DFT results

double perovskite La2NiPtO6 by Meep, on r2SCAN with the gap of HSE06 → contrast of the reticle's dense line/space pattern 99.9 %, mask's best-focus shift between two pitches 15.8 nm